## monoclinic hafnium oxide, fluorine substitutional on oxygen paired with a fluorine substitutional on oxygen, charge -1, spin 1/2, on the O site with 3 Hf at a mean 2.08 Å and the O site with 3 Hf at a mean 2.08 Å, about C1 symmetry, nucleus: Hf with 7 O at 2.07 to 2.24 Å, 3.34 Å from the atom with the most spin
HSE06 results
remark: hardly checked against measurements for such a metal; the orbital term is left out, and may be large; the isotropic part lacks core polarization
smallest-magnitude principal value of the ¹⁷⁷Hf hyperfine tensor: 12.7 MHz
¹⁷⁷Hf A-tensor eigenvalue of intermediate magnitude: 14.5 MHz
hafnium-177 hyperfine interaction tensor eigenvalue farthest from zero: 18.5 MHz